Simulation summary

A Si atom (bonded to 3 H and N, and to O of the surface) of intact adsorbed SiH3(NMe2) on bare MgO(100) surface (adsorption density 0.71 nm⁻²) was studied in PBEsol ΔSCF on r2SCAN+rVV10 geometries (remark: not checked against measurements), where its core-level Si 2p3/2 binding-energy shift (relative to Si bonded to 3 H and N in gaseous SiH3(NMe2)) equals -1.42 eV.
A Ga atom (bonded to 4 O at 1.82 to 1.87 Å) in In-Ga-Zn oxide (amorphous, 1:4:1 metal atomic ratio) (melt-quench model no. 7, without defects) was studied in r²SCAN (remark: such values missed their lab check; a learned potential made the glass), where its ⁷¹Ga quadrupolar coupling constant C_Q equals -4.3 MHz and its η (EFG) equals 0.41.
Within r2SCAN+rVV10//rev-vdW-DF2, dissociation of adsorbed Al(C₂H₅)Cl into Al(C₂H₅)* and Cl* on Al-terminated NiAl(100) (remark: the same calculation in rev-vdW-DF2 missed its lab check) is found to have an E_a from the adsorbed reactant of 0.18 eV.
Within r²SCAN, H interstitial in amorphous In-Sn-Zn-O (In:Sn:Zn = 1:1:1) (H sitting 1.70 Å from the Sn it is bonded to, first O neighbour of H at 2.37 Å, defect in the -1 charge state) (remark: a learned potential made the glass; this method's wavenumbers just missed their lab check) is found to have a top harmonic frequency among the H vibrations of 1928 cm-1 and a Bader charge of H of -0.34 e.
A Ga atom (bonded to 5 O at 1.86 to 2.23 Å) in amorphous Ga-Zn oxide (Ga:Zn = 1:1) (defect-free, quenched sample 4) was studied in HSE06 on r2SCAN geometries (remark: such values missed their lab check; a learned potential made the glass), where its ⁷¹Ga quadrupolar coupling constant C_Q equals -16.8 MHz.
Mg substituting for Hf next to W substituting for Hf in ordered Hf₀.₅Zr₀.₅O₂ (Pc, no. 7) (ordered phase of the alloy, minimum-energy defect configuration at each q) was studied in DD-r2SCAN (remark: the supercell may bias an open shell's anisotropy; not checked against measurements), where its dΔE_f/dε for (001) in-plane biaxial strain (positive in tension), q = -2, ε_F = 0 at the VBM equals 27 meV/% and its strain derivative of the defect formation energy under uniaxial tension along [100], charge state -2, Fermi level at the VBM equals 56 meV/%.
Within r2SCAN on HSE06 geometries, Al substituting for Si next to an O-on-N antisite in N₂OSi₂ (Cmc2₁, no. 36) (charge -1, spin 1/2, about C1 symmetry, nucleus: O with 1 Si at 1.59 Å and 1 Al at 1.74 Å, part of the defect, 2.73 Å from the atom with the most spin) (remark: this charge is never the stable one; in a test radical the isotropic part was over 25% off the all-electron value) is found to have an a_iso(¹⁷O) of 0.22 MHz and an anisotropic ¹⁷O hyperfine coupling constant b (A∥ = a + 2b) of -0.16 MHz.
Within r2SCAN on r2SCAN+rVV10 geometries, a surface W atom (bonded to 10 W, and to 2 C and O of the adsorbate; 0.1 Å above the adsorbate-free surface's top heavy atom) beside the adsorbed product of the step CCTBA → CO* + C11H10Co2O5* (CCTBA dissociates at its Co-C bond) on uncovered (110) face of tungsten (adsorption density 0.88 nm⁻²) (remark: the product may have lower forms) is found to have a ground-state partial charge on W from Bader analysis of 0.57 e and a final-state Bader charge of W, including the core-hole charge of 0.01 e.
Within r²SCAN, O vacancy in the vicinity of the a-HfO₂/a-La₂O₃ interface (depth 4.9 Å in a-La₂O₃ from interface 1, site with 4 La bonds, Fermi level at the a-La₂O₃ valence-band maximum, referenced to O₂ molecules) (remark: one site in one model; not converged with the cell's size; not checked against measurements) is found to have a defect formation energy in charge state +1 of 2.87 eV.
Within optB88-vdW//rev-vdW-DF2, SiH2Cl2 adsorbed on Si-terminated CoSi2(111) precovered with 9.0 Cl per nm² (1.12 nm² cell) (remark: the same calculation in rev-vdW-DF2 missed its lab check on clean surfaces; the surface itself rearranges; may include a further rebuilding of the surface) is found to have a ΔE_ads (negative for stable adsorption) of -0.38 eV and an adsorption energy penalty vs. the clean surface (positive = weaker binding) of 0.06 eV.
Within r2SCAN on r2SCAN+rVV10 geometries, a free-standing (011) slab of polar orthorhombic (Pca21) ZrO₂ with 8 cation layers (P_s along c, 1 × (F⁻ adsorbed on the + face, F replacing O on the − face) per cell of area 38 Å²) (remark: not checked against measurements; the bare film is only metastable) is found to have an E(modified film + released H₂O) − E(bare film + consumed HF), per pair of charges added to the faces of -3.762 eV.
a free-standing (001) film of 6 cation layers cut from polar orthorhombic (Pca21) HfO2 (polar axis c, 1×2 cell, with 2 × (OH⁻ added on the positive face and H⁺ added on the negative face), doped with 1 N for O and 1 F for O per 52 Å² cell, dopants in the outermost cation layer at the polarization's positive face) was studied in LDA on r2SCAN+rVV10 geometries (remark: the same calculation in r2SCAN+rVV10 missed its lab check; includes a lasting rearrangement of the host), where its segregation energy E_seg relative to the slab center (negative = favorable) equals -1.495 eV per N.